Simulation summary

transition-state theory on r2SCAN+rVV10 run on non-crystalline SiO2 with free OH at an areal density of 1.4 nm⁻², etch step (*O)3Si(OH) + HF(g) → (*O)2SiF(OH) + *OH (HF breaking the Si-O back bond, with a neighbouring group of the surface as the proton's relay), reaction site: Si, initial bonds to O: 1.62, 1.63, 1.65 and 1.66 Å, bond broken: 1.63 Å, cell area: 1.45 nm² (remark: this method missed its lab check on barriers; one patch of a glass that a learned potential made; one site of one small amorphous model; other bonds change too; the surface is metastable, as it has a lower form) finished: log10 reaction rate (s⁻¹ per free site, from gas, 1 Torr, 25 °C) = -13.2, log10 reaction rate (s⁻¹ per free site, from gas, 1 Torr, 250 °C) = -6.6, log10 reaction rate (s⁻¹ per free site, from gas, 1 Torr, 600 °C) = -3.1, log base 10 of the per-second reaction rate constant of the adsorbed species at 25 °C = -10.2, log base 10 of the per-second reaction rate constant of the adsorbed species at 250 °C = -0.7, log base 10 of the per-second reaction rate constant of the adsorbed species at 600 °C = 4.3
r2SCAN-D4//ωB97X-D3(BJ) run on unimolecular decomposition of CHClBrI(g) to CHClBr(g) and I(g) (remark: not checked against measurements) finished: bond dissociation energy at 0 K = 1.72 eV
r2SCAN + one-dimensional multiphonon theory with HSE06 coupling run on InGaZnO4 (P2/m, No. 10), silver incorporated on the gallium sublattice, ordered cation arrangement, net magnetization 0 μB (q = 0), 1 μB (q = -1) (remark: such values missed their lab check badly, and real capture can be far faster) finished: σn (direct multiphonon, 300 K, q = 0) = 2.1e-15 cm²
ωB97M-V//ωB97X-D3(BJ) run on the gas-phase dissociative electron attachment e⁻ + FeCl2 → FeCl + Cl⁻ (remark: not checked against measurements; a ground state's spin is unsure) finished: thermodynamic energy threshold E_thr at 0 K = 1.22 eV
ωB97M-V//ωB97X-D3(BJ) run on the gas-phase silylation MoOF4 + SiH4 → MoO(SiH3)F3 + HF (remark: not checked against measurements) finished: enthalpy of reaction at 298 K = 88.3 kJ/mol, Gibbs free energy change for the reaction at 100 °C and 1 bar = 80.6 kJ/mol, Gibbs free energy change for the reaction at 200 °C and 1 bar = 78.4 kJ/mol, Gibbs free energy change for the reaction at 300 °C and 1 bar = 75.9 kJ/mol, Gibbs free energy change for the reaction at 400 °C and 1 bar = 73.4 kJ/mol
RPBE + dilute-defect thermodynamics with r2SCAN vibrations run on Ni5Al3 (Cmmm, No. 65), nickel interstitial, near-⟨001⟩ Ni-Ni dumbbell on the Ni sublattice, a axis shorter than b (remark: not checked against measurements) finished: log₁₀ of the thermal-equilibrium defect concentration per lattice site at 400 °C at exact stoichiometry = -23.4, log10 of the equilibrium defect concentration per lattice site at 400 °C with 0.2 at.% excess Al = -23.8, log10 of the equilibrium defect concentration per lattice site at 400 °C with 0.2 at.% excess Ni = -23.0
B2GP-PLYP-D3(BJ)//ωB97X-D3(BJ) run on gas-phase ion-pair formation e⁻ + AlH2Et → AlHEt⁺ + H⁻ + e⁻ (remark: not checked against measurements) finished: thermodynamic energy threshold E_thr at 0 K = 9.47 eV
PBEsol on r2SCAN geometries run on BeO (P63mc, No. 186), (0001) I2 intrinsic stacking fault, ε⊥ = −3% (tension positive), energies as enthalpies at the resulting constant normal stress (remark: not checked against measurements) finished: fault energy per unit area = 95.4 mJ/m²
ωB97M-V//ωB97X-D3(BJ) run on intermediate formed when RhCl3 undergoes gas-phase ligand exchange with AlI3 to yield RhCl2I and AlClI2, singlet, both breaking and forming bonds present (remark: not checked against measurements; a ground state's spin is unsure) finished: relative enthalpy ΔH at 298 K (isolated reactants taken as zero) = -225.1 kJ/mol
DFT-LDA run on wurtzite ZnO containing 8.33 at.% calcium relative to total cations, (0001) film, -3% epitaxial strain, one Zn44Ca4O48 SQS supercell (remark: the same calculation in r2SCAN+rVV10 missed its lab check) finished: ε∞,⊥ = 4.70, εzz^∞ (z ∥ c) = 4.90
transition-state theory on optB88-vdW//r2SCAN+rVV10 run on clean Ru(0001) surface, trimethylaluminium adsorbed, 1.01 nm² supercell, gas pressure 10 Pa (remark: not checked against measurements) finished: lg θeq for molecular adsorption at 250 °C, with no reactions considered = 0.0
r2SCAN with HSE06 band edges run on B-Ta2O5 (C2/c), La on Ta's site (remark: the carriers may be the host's own; a charge may not be stable) finished: highest stable defect charge state = 4 e
ωB97M-V/SMD//B3LYP-D4 with 12 explicit outer waters run on aqueous [CoF4(H2O)2]²⁻, octahedral, quartet finished: total intrinsic atomic orbital (IAO) charge on the outer waters = -0.51 e
RPBE on rescaled rev-vdW-DF2 geometries run on F_Ir defect 4.4 Å below the Ir(111) surface (remark: the same calculation in rev-vdW-DF2 missed its lab check on pure metals) finished: E_f(F_Ir) vs. HF(g) − 0.5 H2(g) and solid Ir = 4.83 eV
PBE0-D3(BJ)//ωB97X-D3(BJ) run on gaseous GaHF, name: fluorohydridogallium (remark: not checked against measurements) finished: vertical ionisation energy (VIE) = 9.09 eV, ionization energy (adiabatic) = 7.98 eV, vertical EA = 1.26 eV, EA_ad = 1.64 eV, anion vertical detachment energy = 1.89 eV
r2SCAN molecular dynamics run on single-layer MoS2 nanosheet, one impact of a neutral 5 eV H atom, incident along the normal, on a line that passes 1.44 Å from S at the top and 1.89 Å from S at the top, slab at 0 K (remark: the error in the total energy is over a tenth of the energy lost; one trajectory, not a mean) finished: final kinetic energy of the remaining atoms after 95 fs = 0.09 eV, ΔE_pot(t_end = 95 fs) = 0.04 eV, energy lost to the surrounding solid (modeled as damping) by the end of the simulation at 95 fs = 0.00 eV
ωB97M-V/SMD//B3LYP-D4 with no outer waters run on [Mn(NH3)3(H2O)3]²⁺(aq), octahedrally coordinated, sextet spin state finished: Mn IAO atomic charge = 1.44 e, IAO fragment charge averaged over the NH3 ligands = 0.12 e, average intrinsic atomic orbital (IAO) charge per coordinated water molecule = 0.07 e, highest IAO charge on any H atom = 0.429 e, atomic spin population of manganese = 4.81
ωB97X-D3(BJ) run on gaseous CrOCl, name: chlorooxochromium finished: ZPVE = 0.099 eV
HSE06 hybrid DFT run on wurtzite CdSe, interstitial chlorine atom finished: shortest Cl–Cd bond length, q = -1 = 2.68 Å
harmonic transition-state theory on optB88-vdW//rev-vdW-DF2 run on reaction C2* → 2 C* on Ni-terminated δ-Ni2Si(100) (axes b < a < c) (remark: the same calculation in rev-vdW-DF2 missed its lab check on barriers; the surface itself rearranges) finished: log10(k1/s⁻¹), forward step, T = 200 °C = -10.7, log10(k1/s⁻¹), forward step, T = 300 °C = -6.5, log10(k1/s⁻¹), forward step, T = 400 °C = -3.6, 300 °C reverse rate constant per site at unit coverages, log10(k/s⁻¹) = 4.1
RPBE//rev-vdW-DF2 run on the reaction SiFI* → SiF* + I* on Ni/Si-terminated NiSi(010) (axes b < a < c) (remark: not checked against measurements) finished: reaction energy with each species adsorbed separately = -0.32 eV
ωB97M-V//ωB97X-D3(BJ) run on gaseous RhO(OH), name: hydroxooxorhodium finished: Rh 4d weight in the excess-electron MO of the relaxed anion = 41 %, Rh 5s weight in the excess-electron MO of the relaxed anion = 40 %, O 2p weight in the excess-electron MO of the relaxed anion = 17 %, root-mean-square radius of the excess electron's orbital at the optimized anion geometry = 1.6 Å
harmonic transition-state theory on r2SCAN+rVV10//rev-vdW-DF2 run on the reaction RhF6* + Si* → RhF5* + SiF* on Si-terminated MnP-type RhSi(011) (axes b < a < c) (remark: the same calculation in rev-vdW-DF2 missed its lab check on barriers; the path may rise further; only an estimate, as no saddle converged) finished: 300 °C reverse rate constant per site at unit coverages, log10(k/s⁻¹) = -10.2
GGA-PBEsol run on Zn/Si co-doped zinc-blende Al0.75Sc0.25N (8.33% Zn and 8.33% Si, as fractions of cation sites), fully relaxed, single Al28Sc12Si4Zn4N48 SQS (remark: not checked against measurements) finished: relative energy (wurtzite phase = 0) = 86.4 meV per formula unit